Calculated properties

According to r2SCAN+rVV10 on r2SCAN geometries, the recoil ejection of HfCl from the surface of HfO2(-111) (monoclinic), bare then modified, O ⟶ 2 Cl at 0.8 nm⁻² (kick along the outward normal to the entire HfCl group with the ligands it shares with neighbours, 6 Hf–O and 1 Cl–Hf surface bonds, Hf 2.45 Å beneath the top atom, cell area 1.31 nm², 0 K) (remark: not checked against measurements) has a frozen-atom removal energy (to take neutral HfCl far away with every atom frozen) of 22.20 eV.